Computed values

crystal & space group & system & theory & remark & result \\
\hline
gallium zinc oxide (amorphous, 1 Ga per 2 Zn) & - & O atom (bonded to 3 Ga; 3.10 Å from the defect) at interstitial H (charge +1; as a hydroxyl; nearest metals Zn at 2.3 Å, Zn at 2.5 Å, Ga at 2.6 Å, Zn at 2.8 Å and Ga at 2.9 Å) & LAK on r2SCAN geometries & such values missed their lab check; a learned potential made the glass; includes a lasting rearrangement of the glass & quadrupole coupling C_Q of ¹⁷O -3.56 MHz \\
ordered Hf$_{0.5}$Zr$_{0.5}$O$_{2}$ & No. 7 & scandium at the hafnium position neighboring tantalum at the hafnium position, polar orthorhombic phase, Hf and Zr in alternate (001) planes, charge -1, spin 1/2, about C1 symmetry, nucleus: Zr with 7 O at 2.04 to 2.26 Å, 3.44 Å from the atom with the most spin & r2SCAN on HSE06 geometries & not checked against measurements; the sign means little, as η is near 1 & quadrupole coupling eQVzz/h of ⁹¹Zr -18.2 MHz \\